First-principles data

According to DFT-r2SCAN, Ba1 In1 Zn1 in P6₃/mmc has a mean atomic volume of 31.1 Å³ per atom.
At the DFT-r2SCAN level, Ba1 Mg6 Sr5 in Cmmm shows a colour parameter L* of 81, a CIELAB red-green coordinate a* of -6, a b* coordinate in CIELAB colour space of 0.00 and a colour coordinate C* (CIELAB) of 6.